Task: estimate the HISS result for NiAu2Zn (space group Fm-3m).
Answer: elastic constant C44 83.49 GPa and νH 0.420

Q: What does PET-OMat-S (machine-learned potential) give for Ga4AlN2As3 (space group R3m)?
A: The elastic constant C44 is 36.83 GPa, the νH is 0.285, the calculated Vickers hardness (empirical relation) is 6.013 GPa, the longitudinal sound velocity vl (polycrystalline) is 5.121 km/s, the speed of sound (shear waves, polycrystal) is 2.807 km/s and the elastic Debye temperature θD is 353.2 K.